{"formula": "Sc2FeAgC", "sg": "P4/mmm", "xc": "r²SCAN", "reflectance trough wavelength [nm]": 420, "reflectivity at the dip [%]": 37}
{"formula": "La₄Sb₂N", "sg": "I4/mmm", "xc": "r2SCAN+rVV10", "reflectance trough wavelength [nm]": 700, "reflectivity at the dip [%]": 27}
{"formula": "Nb₄C₃N", "sg": "P2/c", "xc": "r²SCAN", "reflectance trough wavelength [nm]": 390, "reflectivity at the dip [%]": 32}
{"formula": "Ti₂GeN", "sg": "R3̄m", "xc": "r²SCAN", "reflectance trough wavelength [nm]": 400, "reflectivity at the dip [%]": 42}
{"formula": "ordered LaGa₀.₅Al₁.₅", "sg": "Pmm2", "xc": "r²SCAN", "reflectance trough wavelength [nm]": 580, "reflectivity at the dip [%]": 46}
{"formula": "BaCuBi", "sg": "P6₃/mmc", "xc": "r2SCAN+rVV10", "reflectance trough wavelength [nm]": 420, "reflectivity at the dip [%]": 34}
{"formula": "FeCoRh", "sg": "I4mm", "xc": "r²SCAN", "reflectance trough wavelength [nm]": 460, "reflectivity at the dip [%]": 55}
{"formula": "GdB₂C₂", "sg": "P4/mbm", "xc": "r²SCAN", "reflectance trough wavelength [nm]": 500, "reflectivity at the dip [%]": 21}